First-principles data

At the MACE-MPA-0 (machine-learned potential) level, CdHg3SeTe3 (Pmm2) shows a volume of 35.3 Å³ per atom.
At the DFT (PBEsol) level, NaYBi6 (P4/mmm) shows a volume of 29.0 Å³ per atom.